amorphous SiO2 with a surface OH density of 4.1 nm⁻², etch step (*O)Si(OH)3 + H2O(g) → *OH + Si(OH)4(g) (H2O breaking the last Si-O back bond, with a neighbouring group of the surface as the proton's relay; once the site has reacted with 2 H2O), initial coordination shell of the reacting Si: 4 O at 1.62, 1.63, 1.63 and 1.63 Å, scissile bond 1.63 Å, supercell area 1.45 nm²
functional: HSE06-D3(BJ)//r²SCAN+rVV10
remark: r2SCAN+rVV10 missed its lab check on barriers; one patch of a glass that a learned potential made; one site of one small amorphous model; the surface is metastable, as it has a lower form
activation barrier (from the adsorbed state): 1.76 eV
transition-state energy (relative to the separated reactants): 1.05 eV
reverse barrier (from the adsorbed products): 1.19 eV

H/Si(111) surface, H-covered everywhere but the reaction site, reaction Br* + H* → HBr(g) (recombinative desorption) at two neighbouring top atoms (Ge-Br and Ge-H), in-plane supercell area 1.15 nm²
functional: HSE06-D3(BJ)//r²SCAN+rVV10
remark: r2SCAN+rVV10 missed its lab check on barriers
activation barrier: 2.47 eV
reverse barrier (from the adsorbed products): 0.06 eV
overall barrier (largest rise from any state to a later one, desorption included): 2.74 eV

H-covered Si(110), reaction Ge2H6(g) + H* → GeH3* + GeH4(g) (exchange with a surface group; the molecule's Ge atom gives one of its own H atoms to the leaving group, and takes the surface's) at a surface Si atom, 1.25 nm² cell
functional: r²SCAN+rVV10
remark: not checked against measurements; a lower path may exist
activation barrier (from the adsorbed state): 1.50 eV
transition-state energy (relative to the separated reactants): 1.27 eV
reverse barrier (from the adsorbed products): 1.49 eV
overall barrier (largest rise from any state to a later one, desorption included): 1.50 eV

β-Si3N4(0001) with 6.0 F and 6.0 NH per nm², etch step (*N)2SiF2 + HF(g) → (*N)SiF3 + *NH (HF breaking the Si-N back bond; once the site has reacted with 1 HF; the site also has a dative bond to *NH2), 1.50 nm² cell
functional: HSE06-D3(BJ)//r²SCAN+rVV10 with a CCSD(T) cluster correction
remark: r2SCAN+rVV10 missed its lab check on barriers; a lower adsorbed state, with the proton already passed, may exist
activation barrier (from the adsorbed state): 1.13 eV

amorphous HfO2 with an unpassivated surface, etch step CF3I(g) → CF3 (on 1 Hf and 1 O) + I (on 1 Hf) (CF3I breaking its C-I bond), 1.19 nm² slab cell
functional: RPBE//r²SCAN+rVV10
remark: not checked against measurements; one patch of a glass that a learned potential made
activation barrier (from the adsorbed state): 1.90 eV
transition-state energy (relative to the separated reactants): 1.88 eV
reverse barrier: 2.47 eV